## otherwise hydrogen-terminated Si(001) 2x1 surface, reaction SiH3Cl(g) → SiH2Cl* + H* (dissociative adsorption) at the two atoms of one dimer (bare Ge and bare Ge), surface cell area 2.36 nm²
HSE06-D3(BJ)//r²SCAN+rVV10 results
remark: r2SCAN+rVV10 missed its lab check on barriers
activation barrier (from the adsorbed state): 0.38 eV
transition-state energy (relative to the separated reactants): -0.10 eV
reverse barrier: 1.90 eV
overall barrier (largest rise from any state to a later one): 0.38 eV

## amorphous SiO2 with a methylated surface, used as a model of SiOCH, having 2.8 Si-CH3 and 1.4 OH per square nanometer, reaction C5H15N2OSi* + H* → C5H16N2OSi at a full inhibitor layer of tris(dimethylamino)(methyl)silane (bound by SiMe(NMe2)3 + H* → SiC5H15N2* + C2H7N; 0.7 per nm²), 1.45 nm² surface unit cell
rev-vdW-DF2//r²SCAN+rVV10 results
remark: r2SCAN+rVV10 missed its lab check on layers' densities and losses; a higher saddle may lie on the way; from a constrained structure, not a true saddle; one patch of a glass that a learned potential made; the saddle may be that of another motion; the slab may have a lower form
activation barrier: 5.64 eV

## stepped Si(001)-(2×1) (rebonded SB steps, otherwise clean), reaction Cl* + H* → HCl(g) (recombinative desorption) at two neighbouring rebonded atoms at a step's foot (Si-Cl and Si-H), surface cell area 4.73 nm²
rev-vdW-DF2//r²SCAN+rVV10 results
remark: r2SCAN+rVV10 missed its lab check on barriers; a structure isn't fully relaxed; no saddle was found; other bonds change too; the steps were kept buckled, though a level form with spins is lower in some methods
activation barrier: 2.84 eV

## a-Si3N4 with 4.3 NH2/nm² and 4.3 NH/nm², reaction N-H* + PH2(tBu) → N-PH(tBu)* + H2 (PH2(tBu) = (tert-butyl)phosphine), 1.16 nm² surface unit cell
HSE06-D3(BJ)//r²SCAN+rVV10 results
remark: r2SCAN+rVV10 missed its lab check on barriers; its edge-sharing tetrahedra may be unusually reactive; one patch of a glass that a learned potential made; the slab has a lower form
activation barrier (from the adsorbed state): 2.35 eV
transition-state energy (relative to the separated reactants): 1.70 eV

## amorphous HfO2 with 6.7 OH per nm², reaction MoOF4 → MoOF3* + F*, 1.19 nm² cell
optB88-vdW//r²SCAN+rVV10 results
remark: r2SCAN+rVV10 missed its lab check on barriers; a higher saddle may lie on the way; includes a rearrangement of the surface; one patch of a glass that a learned potential made; other bonds change too; the adsorbed molecule has a nearly broken bond
activation barrier (from the adsorbed state): 0.87 eV